Computed values

Crystal & System & Functional & d_min(B–C) at the defect (96-atom host supercell, 1 k-point) [Å] \\
\hline
4H-silicon carbide & complex of a boron-on-silicon substitution and a gallium-on-silicon substitution (BSi–GaSi), 4H polytype, charge -1, C1 symmetry & PBEsol at r²SCAN's lattice & 1.687 \\